{"formula": "CH2CHCH2-precovered Rh(111) (3.0 CH2CHCH2 per nm²) with adsorbed H2O", "case": "supercell area of 1.01 nm²", "xc": "rev-vdW-DF2", "remark": "this method missed its lab check on clean surfaces; it binds differently on the clean surface", "coverage-induced change in adsorption energy from the clean surface (positive if weaker) [eV]": 0.16}
{"formula": "O adsorbed on the Ir(211) surface with 1.6 preadsorbed EtCp ligands per nm²", "case": "supercell area of 1.82 nm²", "xc": "optB88-vdW//rev-vdW-DF2", "remark": "the same calculation in rev-vdW-DF2 missed its lab check on clean surfaces; the clean surface's cell may differ in width", "coverage-induced change in adsorption energy from the clean surface (positive if weaker) [eV]": -0.06}
{"formula": "Al(C2H5)3 adsorbed on Al-terminated γ-TiAl(110) precovered with 3.7 N(CH3)2 per nm²", "case": "1.37 nm² cell", "xc": "r2SCAN+rVV10//rev-vdW-DF2", "remark": "the same calculation in rev-vdW-DF2 missed its lab check on clean surfaces; it may split as it lands; an adsorbed state may be short-lived; the slab's lower magnetic state isn't used; it binds differently on the clean surface", "coverage-induced change in adsorption energy from the clean surface (positive if weaker) [eV]": 0.66}
{"formula": "TiCpCl3 adsorbed on Si-terminated C54-TiSi2(111) precovered with 17.6 Ti per nm²", "case": "supercell area of 1.36 nm²", "xc": "RPBE//rev-vdW-DF2", "remark": "the same calculation in rev-vdW-DF2 missed its lab check on clean surfaces; the program warned about an electronic state; an adsorbed state may be short-lived; it may split as it lands; it binds differently on the clean surface", "coverage-induced change in adsorption energy from the clean surface (positive if weaker) [eV]": -3.01}
{"formula": "Al(C2H5)3 adsorbed on Al/Sc-terminated Al3Sc(111) precovered with 6.9 Br per nm²", "case": "1.16 nm² cell", "xc": "r2SCAN+rVV10//rev-vdW-DF2", "remark": "the same calculation in rev-vdW-DF2 missed its lab check on clean surfaces; it binds differently on the clean surface", "coverage-induced change in adsorption energy from the clean surface (positive if weaker) [eV]": 0.82}
{"formula": "PF3 on Si-terminated PtSi(011) (cell axes b < a < c) pre-covered with 10.1 Si/nm²", "case": "supercell area of 1.58 nm²", "xc": "rev-vdW-DF2", "remark": "this method missed its lab check on clean surfaces; it binds differently on the clean surface", "coverage-induced change in adsorption energy from the clean surface (positive if weaker) [eV]": 0.15}
{"formula": "C6H6-precovered Mo(321) (1.2 C6H6 per nm²) with adsorbed NH2NH", "case": "supercell area of 1.67 nm²", "xc": "rev-vdW-DF2", "remark": "this method missed its lab check on clean surfaces; the clean surface's cell may differ in width", "coverage-induced change in adsorption energy from the clean surface (positive if weaker) [eV]": 0.13}
{"formula": "AlI3 adsorbed on Al/Ni-terminated NiAl(110) precovered with 3.2 CH2CHCH2 per nm²", "case": "0.94 nm² cell", "xc": "rev-vdW-DF2", "remark": "this method missed its lab check on clean surfaces; the layer rearranges into a higher form than its reference, and a lower one may exist; it may split as it lands", "coverage-induced change in adsorption energy from the clean surface (positive if weaker) [eV]": 0.29}
{"formula": "Ni(iPr-amd)2 adsorbed on Ni/Si-terminated NiSi(111) precovered with 3.9 I per nm²", "case": "1.54 nm² cell, iPr-amd: N,N'-diisopropylacetamidinate", "xc": "optB88-vdW//rev-vdW-DF2", "remark": "the same calculation in rev-vdW-DF2 missed its lab check on clean surfaces; the clean surface was searched harder than the layer; it binds differently on the clean surface", "coverage-induced change in adsorption energy from the clean surface (positive if weaker) [eV]": 2.00}
{"formula": "Ru(PhEt)(chd) adsorbed on Ru(10-15) precovered with 1.2 PhEt per nm²", "case": "1.69 nm² cell, PhEt: ethylbenzene, chd: 1,3-cyclohexadiene", "xc": "rev-vdW-DF2", "remark": "this method missed its lab check on clean surfaces; an adsorbate's ring lies on the surface, and has nearly left its metal; a bond is so stretched that an adsorbate may be little more than its pieces; an adsorbed state may be short-lived", "coverage-induced change in adsorption energy from the clean surface (positive if weaker) [eV]": 0.22}
{"formula": "Co(CH3CH(CH2)NC(CH3)NCH(CH3)CH3) adsorbed on Co/Si-terminated CoSi(100) precovered with 15.4 Si per nm²", "case": "supercell area of 1.56 nm²", "xc": "r2SCAN+rVV10//rev-vdW-DF2", "remark": "the same calculation in rev-vdW-DF2 missed its lab check on clean surfaces; the surface itself rearranges; the layer rearranges into a higher form than its reference, and a lower one may exist; the energy of spin polarization is rev-vdW-DF2's; the layer is metastable; the slab's lower magnetic state isn't used; it binds differently on the clean surface", "coverage-induced change in adsorption energy from the clean surface (positive if weaker) [eV]": -0.88}
{"formula": "SiH3SiHSiH3 adsorbed on Ru/Si-terminated CsCl-type RuSi(110) precovered with 2.1 tmm per nm²", "case": "0.97 nm² cell, tmm: trimethylenemethane", "xc": "optB88-vdW//rev-vdW-DF2", "remark": "the same calculation in rev-vdW-DF2 missed its lab check on clean surfaces; the surface itself rearranges; a bond is so stretched that an adsorbate may be little more than its pieces; the layer rearranges into a higher form than its reference, and a lower one may exist; an adsorbed state may be short-lived", "coverage-induced change in adsorption energy from the clean surface (positive if weaker) [eV]": 0.25}